rock-salt-structured ZnO with Zn-site Be substitution (1 in 16 f.u.), cell relaxed at zero pressure
functional: LDA
remark: not checked against measurements
energy relative to 0.937 wurtzite ZnO + 0.063 wurtzite BeO: 304.7 meV per formula unit